Calculated properties

Calculations on ordered Mg<sub>0.5</sub>Zn<sub>0.5</sub>Se (P-4m2, No. 115) with r2SCAN, harmonic yield a r2SCAN phonon cutoff frequency ω<sub>max</sub> of 346 cm-1, a minimum r2SCAN phonon frequency at cell-doubling zone-boundary points (negative if imaginary) of 51 cm-1 and an ω<sub>upper</sub>/ω<sub>lower</sub> of the lowest phonon gap (r2SCAN, 1 for no gap) of 1.218.